First-principles data

Calculations on yttrium on an indium phosphide (110) substrate with r²SCAN yield an interface energy of -4.67 J/m².